DFT results

r2SCAN+U+rVV10 run on MnAlBr5 [C2/c] finished: magnetic moment = 0.00 μB per atom
DFT-r2SCAN run on LiBO2 [P2_1/c] finished: calculated hydrostatic band-gap deformation potential (∂E_g/∂ ln V) = -8.64 eV, bandgap shift per unit pressure = 251.7 meV per GPa, calculated hydrostatic deformation potential of the lowest direct gap (dE_g^dir/dlnV) = -8.64 eV
r2SCAN+rVV10 run on Tl4SnS3 [Cc] finished: calculated energy band gap = 1.22 eV
DFT-r2SCAN run on TaW2B2C [Cmmm] finished: rigidity modulus = 192 GPa, elastic modulus (E) = 487 GPa
DFT-r2SCAN run on NaBaTa2O6 [Fm-3m] finished: magnetic moment = 0.00 μB per atom
r2SCAN+D4 run on AsHF6 [P1] finished: magnetic moment = 0.00 μB per atom
DFT-r2SCAN run on 1144-type CsSrFe4As4 finished: rigidity modulus = 25 GPa, elastic modulus (E) = 63 GPa
DFT-r2SCAN run on ordered Mg0.5Zn0.5Pd [P4/mmm] finished: magnetic moment = 0.00 μB per atom